DFT results

compound, symmetry, system, functional, remark, top zone-centre optical mode [cm-1]
In2Ga2S5Se, C2, "-4.5% uniaxial strain along [100], other dimensions held", r2SCAN, without LO-TO splitting, 382
Al2Se2ClBr, Cm, on the lattice of Al2Te2ClBr, HSE06+D3, without LO-TO splitting, 551
Sr2Zn4GaSnGe2, Amm2, -, PBEsol, without LO-TO splitting, 243
Cs2BiOF5, I4mm, -, r2SCAN, without LO-TO splitting, 685
Ca2AuN, R-3m, -, PBEsol, without LO-TO splitting, 408
In2Al3As2Sb3, Imm2, -, PET-MAD-S 1.6 (machine-learned potential), without LO-TO splitting, 343
ZrMo2Se8, P-3m1, -, rVV10, without LO-TO splitting, 349
Al4PN2Sb, Pm, -, SevenNet-0 (machine-learned potential), without LO-TO splitting, 543